DFT results

At the r2SCAN+rVV10 level, a short-circuited Ru(0001)/Hf0.5Zr0.5O2(111)/Ru(0001) capacitor with a polar Pca2_1 film (6 cation planes thick, ordered alloy, hcp Ru strained to fit the film, abrupt single-domain model, polarization counted from cubic fluorite, with Al in place of all the outermost cations and 1/2 O removed for each outermost cation at its top interface, polarized away from the top interface, at the interface that the polarization points away from) (remark: not checked against measurements; the film reconstructed here) shows an O(film)–Ru(electrode) contacts per unit interface area of 8.8 per nm², a min. contact length (film O to electrode Ru) of 1.99 Å, an interatomic distance averaged over O(film)···Ru(electrode) contacts of 2.19 Å, an Al(film)–Ru(electrode) contacts per unit interface area of 13.3 per nm², a min. contact length (film Al to electrode Ru) of 2.61 Å and an interatomic distance averaged over Al(film)···Ru(electrode) contacts of 2.92 Å.